1. tetragonal niobium arsenide (I41md, no. 109), self-supporting film (orientation (001), thickness 1.18 nm), asymmetric slab of 8 atomic layers, Nb-terminated top surface, T = 300 K, transport along the lower-conductance in-plane <100> direction, projected onto atomic spheres: r²SCAN (remark: magnetic here, unlike the bulk, perhaps spuriously) layer-resolved ballistic conductance fraction (layer 1 from the top, Nb plane) 31.9 %, layer-resolved ballistic conductance fraction (layer 2 from the top, As plane) 2.5 %, layer-resolved ballistic conductance fraction (layer 3 from the top, Nb plane) 17.1 %, layer-resolved ballistic conductance fraction (layer 4 from the top, As plane) 2.1 %, layer-resolved ballistic conductance fraction (layer 5 from the top, Nb plane) 14.7 %, layer-resolved ballistic conductance fraction (layer 6 from the top, As plane) 2.5 %
2. Al3Sc (Pm-3m), free-standing 3.03 nm thick (110) film, 21 atomic layers, both faces Al-terminated, 300 K, current along [001], by projection on atomic spheres: r²SCAN layer-resolved ballistic conductance fraction (layer 7 from the top, Al plane) 1.9 %, G_layer/G_total (ballistic, layer 8 from the top, Al/Sc) 6.7 %, layer-resolved ballistic conductance fraction (layer 9 from the top, Al plane) 1.8 %, G_layer/G_total (ballistic, layer 10 from the top, Al/Sc) 6.9 %, layer-resolved ballistic conductance fraction (layer 11 from the top, Al plane) 1.9 %
3. hexagonal molybdenum phosphide (P-6m2, no. 187), self-supporting film (orientation (10-10), thickness 1.68 nm), 12 at. layers, dissimilar faces, top P-term., T = 300 K, I ∥ [0001], atomic-sphere-projected: r²SCAN layer-resolved ballistic conductance fraction (layer 7 from the top, P plane) 1.0 %, layer-resolved ballistic conductance fraction (layer 8 from the top, Mo plane) 13.0 %, layer-resolved ballistic conductance fraction (layer 9 from the top, P plane) 0.8 %, layer-resolved ballistic conductance fraction (layer 10 from the top, Mo plane) 7.3 %, layer-resolved ballistic conductance fraction (layer 11 from the top, P plane) 1.0 %, layer-resolved ballistic conductance fraction (layer 12 from the top, Mo plane) 19.2 %
4. cubic ruthenium aluminide (Pm-3m, no. 221), self-supporting film (orientation (110), thickness 0.63 nm), slab of 3 atomic layers, ordered N adlayer (7.9 atoms/nm²) on the top surface, 300 K, transport along [001], projected onto atomic spheres: r²SCAN ballistic conductance projected onto the N adsorbate, normalized to the total 10.2 %, G_layer/G_total (ballistic, layer 1 from the top, Al/Ru) 25.2 %, G_layer/G_total (ballistic, layer 2 from the top, Al/Ru) 26.5 %, G_layer/G_total (ballistic, layer 3 from the top, Al/Ru) 38.1 %
5. CoAl (Pm-3m), free-standing 1.31 nm diameter [110] nanowire, 48 atoms per repeat, as Al24Co24, 300 K, current along the wire, by projection on atomic spheres: GGA-PBEsol (remark: the k-mesh may miscount a channel) fraction of the ballistic conductance carried by undercoordinated atoms 74.0 %
6. cubic cobalt monosilicide (P213, no. 198), self-supporting film (orientation (111), thickness 1.27 nm), 20 atomic planes, asymmetric terminations, upper face ending in Co and truncated 0.71 Å above the next Si plane, 300 K, conduction in the [10-1] direction, site-projected within atomic spheres: r²SCAN (remark: magnetic here, unlike the bulk, perhaps spuriously; functionals differ widely on its moments) layer-resolved ballistic conductance fraction (layer 19 from the top, Co plane) 20.8 %, layer-resolved ballistic conductance fraction (layer 20 from the top, Si plane) 2.4 %
7. hexagonal tantalum mononitride (P-6m2, no. 187), self-supporting film (orientation (0001), thickness 1.88 nm), conduction along [11-20] at 300 K, decomposed by atomic-sphere projection, 13 layers of atoms, each face ending in tantalum: r²SCAN (remark: magnetic here, unlike the bulk, perhaps spuriously; functionals differ widely on its moments; another spin state competes) layer-resolved ballistic conductance fraction (layer 7 from the top, Ta plane) 2.0 %
8. tetragonal tantalum arsenide (I41md, no. 109), self-supporting film (orientation (001), thickness 1.17 nm), asymmetric slab of 8 atomic layers, Ta-terminated top surface, T = 300 K, transport along the lower-conductance in-plane <100> direction, projected onto atomic spheres: r²SCAN (remark: a lower magnetic state may have been missed; magnetic here, unlike the bulk, perhaps spuriously) layer-resolved ballistic conductance fraction (layer 1 from the top, Ta plane) 31.7 %, layer-resolved ballistic conductance fraction (layer 2 from the top, As plane) 3.5 %, layer-resolved ballistic conductance fraction (layer 3 from the top, Ta plane) 20.2 %, layer-resolved ballistic conductance fraction (layer 4 from the top, As plane) 2.7 %, layer-resolved ballistic conductance fraction (layer 5 from the top, Ta plane) 15.2 %, layer-resolved ballistic conductance fraction (layer 6 from the top, As plane) 2.7 %
9. Ru (P63/mmc), free-standing 1.41 nm thick (10-10) film, 12 atomic layers, both faces Ru-terminated and cut 0.78 Å above the next layer, 300 K, current along [1-210], by projection on atomic spheres: r²SCAN (remark: magnetic here, unlike the bulk, perhaps spuriously; functionals differ widely on its moments) G_layer/G_total (ballistic, layer 1 from the top) 10.1 %, G_layer/G_total (ballistic, layer 2 from the top) 9.7 %, G_layer/G_total (ballistic, layer 3 from the top) 8.1 %, G_layer/G_total (ballistic, layer 4 from the top) 7.0 %, G_layer/G_total (ballistic, layer 5 from the top) 7.1 %, G_layer/G_total (ballistic, layer 6 from the top) 8.0 %
10. CoSi2 (Fm-3m), free-standing 3.07 nm thick (111) film, 30 atomic layers, both faces Si-terminated and cut 0.77 Å above the next Co layer, with 8.2 H atoms/nm² adsorbed in an ordered layer on the top face, 300 K, current along [10-1], by projection on atomic spheres: r²SCAN layer-resolved ballistic conductance fraction (layer 24 from the top, Si plane) 1.2 %, layer-resolved ballistic conductance fraction (layer 25 from the top, Si plane) 1.3 %, layer-resolved ballistic conductance fraction (layer 26 from the top, Co plane) 8.7 %, layer-resolved ballistic conductance fraction (layer 27 from the top, Si plane) 1.2 %, layer-resolved ballistic conductance fraction (layer 28 from the top, Si plane) 1.5 %, layer-resolved ballistic conductance fraction (layer 29 from the top, Co plane) 10.9 %
11. cubic rhodium metal (Fm-3m, no. 225), self-supporting film (orientation (110), thickness 2.29 nm), 17 monolayers, 300 K, transport along [1-10], projected onto atomic spheres: r²SCAN (remark: magnetic here, unlike the bulk, perhaps spuriously; functionals differ widely on its moments) G_layer/G_total (ballistic, layer 7 from the top) 6.1 %, G_layer/G_total (ballistic, layer 8 from the top) 5.8 %, G_layer/G_total (ballistic, layer 9 from the top) 5.6 %
12. cubic iridium (Fm-3m, no. 225), free-standing [110] nanowire (d = 0.97 nm), periodic cell of 14 atoms, current parallel to the wire at 300 K, weighted by atomic-sphere projections: r²SCAN (remark: magnetic here, unlike the bulk, perhaps spuriously; functionals differ widely on its moments) fraction of the ballistic conductance carried by undercoordinated atoms 75.0 %